Simulation summary

compound	space group	case	functional	remark	mean electron effective mass [electron masses]	experiment
YTaO4	P-4m2	-	DFT-PBE	doubtful	0.69	-
ZnSnO$_{2}$	P4/nmm	-	DFT (LDA)	-	0.31	-
YSi$_{2}$TaO$_{8}$	I-4m2	-	DFT (LDA)	-	1.79	-
ordered Sr$_{0.5}$Ca$_{0.5}$CO$_{3}$	Pmc2$_{1}$	(001) plane strained biaxially by +2.25%	DFT-r2SCAN	-	1.13	-
Hf$_{3}$N$_{4}$	Fd-3m	-	WC	-	0.25	-
Rb4MoS4	P-43m	-	optB88-vdW	-	0.91	-
Cs2TlBiBr6	Fm-3m	-2.4% biaxial strain in the (001) plane, other dimensions held	DFT-PBE	-	0.24	-
chalcopyrite SnZnP$_{2}$	I-42d	-	DFT-PBE	-	0.06	-
Cu$_{5}$Tl$_{3}$O$_{4}$	Cm	-	DFT-PBEsol	doubtful: the gap is so narrow that the bands may be inverted	0.35	-
Pb4SSeTe2	Pm	at 0.5 GPa	DFT-PBEsol	doubtful	0.47	-
ordered Ba$_{0.5}$Ca$_{0.5}$SnO$_{3}$	P4/mmm	-	PW91	-	0.17	-
Al$_{3}$As$_{2}$Sb	P3m1	-	DFT-r2SCAN	-	0.34	-
LiBiCl4	-	sheet	RPBE+D3	-	0.54	-
AlScO$_{3}$	Cm	-0.8% strain applied along the [100] axis	DFT-PBEsol	doubtful	1.63	-
CdS	P6$_{3}$mc	-	DFT-PBEsol	-	0.11	CdS (phase not stated): electron mass 0.2 m_e (isotropic)
LiZnP	F-43m	+2.25% uniaxial strain along [110], other dimensions held	DFT-PBEsol	-	0.32	-
buetschliite (CaK$_{2}$C$_{2}$O$_{6}$)	-	-	DFT-PBE	-	0.67	-
Li5AgO2S	P4/mmm	-1.5% uniaxial strain along [100]	DFT-PBE	doubtful	0.79	-
ordered Sr$_{0.5}$Ca$_{0.5}$HfO$_{3}$	P4/mmm	-	DFT-PBEsol	-	0.48	-
ordered AlTe$_{0.25}$Se$_{0.25}$S$_{0.5}$	-	freestanding sheet	GLLB-SC	-	0.49	-
Ga$_{3}$GdO$_{6}$	Cm	in the unit cell of InGa$_{3}$O$_{6}$	rSCAN	-	0.31	-
ZnMg$_{2}$O$_{3}$	P-3m1	(11-20) plane strained biaxially by +1%	SCAN	-	0.33	-
SnZrPb$_{2}$O$_{6}$	P4mm	-	DFT-PBEsol	-	0.34	-
HfZrTi2O8	C222	-3% uniaxial strain along [010]	DFT-PBE	-	0.75	-
beta-GaLiO$_{2}$	-	+1% biaxial strain in (010), no Poisson relaxation	DFT-PBE	-	0.40	-
ordered AlP$_{0.8}$As$_{0.2}$	Imm2	-	DFT-PBE	doubtful	0.33	-
ZrSSe	-	freestanding sheet, biaxial in-plane strain ε = +3%	GLLB-SC	-	0.61	-
15R-SiC	-	(0001) plane strained biaxially by +2.4%	DFT (LDA)	-	0.33	unstrained SiC (15R, R3m): electron mass 1 m_e
ordered Ge$_{0.125}$Si$_{0.875}$C	R3m	-	DFT-r2SCAN	-	0.50	-
ordered Hg$_{0.25}$Cd$_{0.75}$S$_{0.5}$Se$_{0.5}$	Pmm2	-	r2SCAN+D3(BJ)	-	0.08	-
Ba2ScTaO6	Pmm2	-1.5% uniaxial strain along [100]	rSCAN	-	0.69	-
cubic CaCsBr$_{3}$	-	-	DFT-PBEsol	-	0.33	-